Calculated properties

r²SCAN gives a Ga atom (neighbours O at 1.81, 1.85 and 1.87 Å; H at 1.62 Å; nearest metal Zn at 2.71 Å; 1.62 Å from the defect) at an O vacancy holding two H (charge +2; as one H on metal and a hydroxyl; the missing O was bonded to 2 In and 1 Ga; nearest metals Ga at 1.7 Å, In at 2.0 Å, In at 2.3 Å, In at 3.6 Å and Zn at 4.6 Å) in low-density amorphous structure of InGaZnO$_{4}$ at 4.75 grams per cubic centimetre (remark: not checked against measurements; a learned potential made the glass; without the cell's charged background, about 0.2 eV higher per unit of positive charge; with the core hole its sign may differ) an initial-state chemical shift of the Ga 1s binding energy from its mean in the defect-free film of 0.31 eV and a defect-induced initial-state shift in the Ga 1s binding energy of the same atom of 0.47 eV.